DFT results

## W2Mo3S6Se4 (space group Cm, No. 8), two-dimensional crystal, 1 layer thick
r²SCAN+D3(BJ) results
IP: 5.79 eV

## MgCdZnTe3 (space group Imm2, No. 44), (010)-oriented surface, 11.2 Å thick layer
r²SCAN+rVV10 results
IP: 5.62 eV

## bromargyrite (AgBr), (001)-oriented surface, 14.2 Å thick layer
HSE06@PBE results
IP: 6.35 eV
experimental value: AgBr (Fm-3m): ionisation energy = 6 eV (photoemission threshold)

## Tl4InI5 (space group Immm, No. 71), (010)-oriented surface, 3.4 Å thick layer
DFT-HSE06 results
IP: 5.58 eV

## Fr2AsOF5 (space group I4mm, No. 107), (100)-oriented surface, 12.7 Å thick layer
SCAN results
IP: 6.00 eV

## MgTe (space group Pmmn, No. 59), (010)-oriented surface, 14.0 Å thick layer
SCAN+rVV10 results
IP: 6.02 eV

## KPb2C2O6F (space group P63/mmc), sheet, 1 layer
r²SCAN+rVV10 results
IP: 5.47 eV

## Ca2WO5 (space group C2, No. 5), (001)-oriented surface, 10.7 Å thick layer
DFT-HSE06 results
IP: 6.36 eV

## RbBi2Br7 (space group P-1, No. 2), (010)-oriented surface, 9.1 Å thick layer
DFT-r2SCAN results
IP: 7.16 eV

## TlInSe, (100) slab, roughly 11 angstroms thick, using the ordered phase's crystallographic axes, outermost thallium atoms replaced by potassium
DFT-HSE06 results
IP: 2.36 eV

## Hg3Zn2SeTe4 (space group Imm2), (010) surface, 8.9 Å film
r²SCAN+D4 results
IP: 5.16 eV

## AcHO2 (space group P2_1, No. 4), (100)-oriented surface, 8.5 Å thick layer
optB86b-vdW results
IP: 4.62 eV

## LaVO4 (space group I4_1/a, No. 88), (001)-oriented surface, 8.9 Å thick layer
WC results
IP: 6.60 eV

## Al2O3 (space group P2_1/c, No. 14), (010)-oriented surface, 6.0 Å thick layer
DFT-r2SCAN results
IP: 7.85 eV

## Ag2Al2SSe3 (space group C2), (100) surface, 5.4 Å film
DFT-r2SCAN results
IP: 6.35 eV

## HfTe5, two-dimensional crystal
DFT-HSE06 results
remark: doubtful
IP: 5.12 eV

## Ge2PtSe2Te2 (space group C2/m), sheet, 3 layers
HSE06+D3 results
IP: 5.61 eV

## MgSnSi2O6, sheet
DFT-HSE06 results
remark: doubtful
IP: 5.26 eV

## BiInS3 (space group Pnma), (001) surface, 13.0 Å film
DFT-PBEsol results
IP: 5.89 eV

## SrN6 (space group Fddd, No. 70), (010)-oriented surface, 14.4 Å thick layer
DFT-HSE06 results
IP: 6.35 eV

## SnHg3Se4 (space group Pmn2_1, No. 31), (110)-oriented surface, 11.4 Å thick layer
SCAN+rVV10 results
IP: 4.89 eV

## Ca2AuO2Br (space group R-3m, No. 166), (11-20)-oriented surface, 7.5 Å thick layer
DFT-r2SCAN results
IP: 4.39 eV

## Tl2HSBr (space group P2_1/m, No. 11), (100)-oriented surface, 6.0 Å thick layer
DFT-HSE06 results
IP: 5.40 eV

## HfSSe (space group C2/m), sheet, 2 layers
r²SCAN+D3(BJ) results
IP: 6.13 eV

## CdSn4Te5 (space group I4, No. 79), (100)-oriented surface, 9.8 Å thick layer
DFT-r2SCAN results
IP: 4.19 eV

## PtNiS4 (space group P2/m, No. 10), two-dimensional crystal, 1 layer thick
r²SCAN+D3(BJ) results
IP: 6.37 eV

## Zr3S2Se3Te, sheet
DFT-HSE06 results
IP: 5.60 eV

## K2HgTe2 (space group C2/m), (010) surface, 10.6 Å film
HISS results
IP: 5.34 eV

## Ba2Sn3O8 (space group C2/m, No. 12), (110)-oriented surface, 5.7 Å thick layer
DFT (LDA) results
IP: 5.15 eV

## NaSr3Sb2H (space group Immm), (100) surface, 9.4 Å film
DFT-r2SCAN results
IP: 2.50 eV

## Al2CS (space group I-42d, No. 122), (110)-oriented surface, 10.6 Å thick layer
HISS results
IP: 5.98 eV

## Zn2WO4 (space group C2/c), (001) surface, 8.7 Å film
HISS results
remark: doubtful: the cells may differ in a second way, such as a distortion that only some of them made, so their differences needn't come from the stated change
IP: 5.73 eV